First-principles data

Q: What does PBEsol give for CSi2O6 [C222]?
A: The lowest optical phonon at the zone centre (negative if imaginary) is -145.5 cm⁻¹ and the mean electronic relative permittivity is 2.588.

Task: estimate the SevenNet-l3i5 (machine-learned potential) result for trigonal Hg4S3Se [P3m1] (on the lattice of Cd4S3Se).
Answer: elastic constant C44 9.91 GPa, Poisson's ratio (Hill average) 0.402, longitudinal speed of sound in a polycrystal 3.051 km/s, transverse speed of sound in a polycrystal 1.234 km/s and elastic Debye temperature 138.4 K